DFT results

## cubic yttrium sesquioxide (#206), Ag-for-Y substitution, substitutional site 8a, coordination number 6 with O ligands, mean bond length at the site 2.28 Å
DD-RSH-CAM results
nearest-neighbour distance d<sub>NN</sub> of Ag (neighbour: O), charge +2: 2.02 Å
off-centre displacement of the Ag atom at charge +2: 0.00 Å
nearest-neighbour distance d<sub>NN</sub> of Ag (neighbour: O), charge +1: 2.05 Å
off-centre displacement of the Ag atom at charge +1: 0.01 Å
nearest-neighbour distance d<sub>NN</sub> of Ag (neighbour: O), charge 0: 2.26 Å
off-centre displacement of the Ag atom at charge 0: 0.00 Å